Simulation summary

We ran rev-vdW-DF2 on an ordered monolayer of the phosphonic acid C12H24F3O3P (R-PO(OH)2 → RPO3H* + ½ H2, R = 12,12,12-trifluorododecyl) on pristine Ag(111) (Γ = 3.97 molecules nm⁻², 2/cell) (remark: this kind of calculation missed its lab check; such tilts were far too large) and found that its mean θ_tilt (tail axis to surface normal) is 44 deg.

We ran rev-vdW-DF2 on an ordered monolayer of the sulfonic acid C12H26O3S (R-SO3H → RSO3* + H*, R = dodecyl, H* on a surface anion) on clean AlN(10-10) (Γ = 2.59 molecules nm⁻², 2/cell) (remark: this kind of calculation missed its lab check; such tilts were far too large) and found that its mean θ_tilt (tail axis to surface normal) is 61 deg.

When an ordered monolayer of the thiol C11H22S (R-SH → RS* + ½ H2, R = undec-10-enyl) on clean NiAl(110) (Γ = 3.46 molecules nm⁻², 2/cell) is calculated with rev-vdW-DF2 (remark: this kind of calculation missed its lab check; such tilts were far too large), the mean θ_tilt (tail axis to surface normal) is 54.5 deg.